First-principles data

GGA-PBEsol run on Ca₃N (P3̄m1) finished: V/N = 26.9 Å3/atom
r²SCANh run on Sr₂Ti₃O₈ (C2/m) finished: computed smallest valence-to-conduction band separation at the same k-point = 4.34 eV, computed Eg (with SOC) = 4.19 eV, ρ_calc = 4.32 g/cc, E_compound − E_competing phases = 47 meV atom⁻¹
r²SCAN run on Y₃Co₈Sn₄ (P6₃mc) finished: ΔHf = -0.27 eV atom⁻¹
r²SCAN run on W₃Al₈ (C2/m) finished: shear modulus = 121 GPa, Young's modulus E = 290 GPa
r²SCAN run on La2Be2O5 (C2/c), (10-1) surface finished: surface energy σ = 1.28 J m⁻²
derived from Berry phases for the Born charges (r²SCAN+U) run on V₆O₁₁ (P1̄) finished: largest principal Born effective charge of V = 7.08 e
r²SCAN run on CoIr₂ (Immm) finished: ρ_calc = 18.64 g/cc, E_compound − E_competing phases = 47 meV atom⁻¹, E_coh = 6.28 eV atom⁻¹, DOS at EF = 1.11 per eV per atom
DD-r²SCANH with spin-orbit coupling run on Mg₂CdZnS₄ (I4̄2m) finished: computed band gap = 4.24 eV
HSE run on CaBi2O4 (C2/m) finished: computed smallest valence-to-conduction band separation at the same k-point = 3.18 eV, computed Eg (with SOC) = 2.81 eV
r²SCAN+rVV10 run on LaAg₂Sb₂ (Cmcm) finished: V/N = 24.5 Å3/atom
r²SCAN, with independent particles run on tin monophosphide (I4mm) finished: optical constant k of the film at 193 nm = 2.40, optical constant n of the film at a wavelength of 193 nm = 1.07
r²SCAN run on (111̄)-oriented CuNpTe₂ surface (P2₁/c) finished: surface energy σ = 0.33 J m⁻²